Compound  Space group  Case  Theory  Remark  Work function [eV]
AgAl  P21/m  (001) surface, 6.6 Å film  GGA-PBEsol  doubtful  4.4
LiSr2RuO6  I4/m  (100) surface, 8.2 Å film  HSE06 hybrid DFT  doubtful: the cells may differ in a second way, such as a distortion that only some of them made, so their differences needn't come from the stated change  5.8
orthorhombic Pd<sub>5</sub>V(010) surface  Cmmm, orthorhombic  22.8 Å thick  MS-PBEl  -  4.6
Mg3Sc4Ru  P4/mmm  (110) surface, 11.4 Å film  r2SCAN meta-GGA  -  3.6
Sc3RuPt2  P-3m1  (10-10) surface, 3.9 Å film  HSE06 hybrid DFT  doubtful  3.7
rhombohedral ZrScN<sub>2</sub>(11-20) surface  R-3m, rhombohedral  11.2 Å thick  r2SCAN meta-GGA  -  2.5
Pt3Ga  -  (101) film, about 9 Å thick  EV93  -  4.5
tetragonal InPu(110) surface  P4/mmm, tetragonal  6.6 Å thick  DFT-LDA  -  3.9
tetragonal MoTa<sub>3</sub>(101) surface  P4/nmm, tetragonal  9.4 Å thick  DFT-LDA  -  3.5
Mo2AlC  R3m  (11-20) surface, 6.0 Å film  HISS  -  3.8
Ti6CSb2  Fm-3m  (111) surface, 19.1 Å film  GGA-PBEsol  -  4.0
tetragonal Ni<sub>2</sub>PdSc<sub>3</sub>(110) surface  P4/mmm, tetragonal  9.0 Å thick  SCAN+rVV10  -  3.7
orthorhombic AlGa<sub>2</sub>Au<sub>3</sub>(001) surface  Pmmn, orthorhombic  10.5 Å thick  r2SCAN meta-GGA  -  4.1
HfPo  P63/mmc  (11-20) surface, 7.4 Å film  GGA-PBEsol  -  3.7
AlCo<sub>2</sub>Si  -  (110) slab, roughly 8 angstroms thick, using the ordered phase's crystallographic axes, outermost aluminum atoms replaced by gallium  GGA-PBEsol  -  5.0
tetragonal Al<sub>5</sub>Co<sub>4</sub>Ir(110) surface  P4/mmm, tetragonal  8.1 Å thick  HSE12s  -  4.7
trigonal PtB(10-10) surface  P-3m1, trigonal  8.0 Å thick  HSE06 hybrid DFT  doubtful  5.5
TiVN  P4/nmm  (100) surface, 6.0 Å film  r2SCAN meta-GGA  -  3.4
rhombohedral ZnCuIrSr(11-20) surface  R3m, rhombohedral  4.3 Å thick  r2SCAN+SOC  -  3.7
tetragonal Zn<sub>4</sub>Cu<sub>5</sub>Ag(110) surface  P4/mmm, tetragonal  4.2 Å thick  r2SCAN+rVV10  doubtful: the cells may differ in a second way, such as a distortion that only some of them made, so their differences needn't come from the stated change  4.5
orthorhombic GaNi<sub>2</sub>La<sub>2</sub>(100) surface  Cmmm, orthorhombic  7.9 Å thick  GGA-PBEsol  -  3.0
Ba2NiO4  I4/mmm  (001) surface, 12.9 Å film  WC  -  2.6
Hf6AgSb2  -  (10-10) film, about 13 Å thick (on the ordered crystal's own axes), with Ti for the outermost Hf  HSEsol  doubtful  3.8
tetragonal Sc<sub>5</sub>SiTe<sub>4</sub>(100) surface  I4/m, tetragonal  13.6 Å thick  HSE06 hybrid DFT  -  3.1
Sc2Sb  P4/nmm  (101) surface, 3.7 Å film  r2SCAN meta-GGA  -  2.3
Ir2Rh  I41/amd  (001) surface, 17.2 Å film  TASK  -  5.0
rhombohedral Mo<sub>3</sub>Ti<sub>4</sub>(10-11) surface  R-3m, rhombohedral  11.3 Å thick  HSE06 hybrid DFT  -  3.1
tetragonal PtCs<sub>3</sub>O<sub>4</sub>(100) surface  I4/mmm, tetragonal  13.5 Å thick  r2SCAN meta-GGA  -  4.2
MoTaB  -  (001) slab, roughly 8 angstroms thick, using the ordered phase's crystallographic axes, outermost molybdenum atoms replaced by nickel  HSE06 hybrid DFT  -  4.6
MgIrZn  I4mm  (110) surface, 8.9 Å film  HSE06 hybrid DFT  -  4.3
tetragonal CuCo<sub>4</sub>Sc<sub>5</sub>(110) surface  P4/mmm, tetragonal  8.7 Å thick  HSE06 hybrid DFT  -  3.7
rhombohedral FeLa(11-20) surface  R-3m, rhombohedral  7.9 Å thick  WC  -  2.3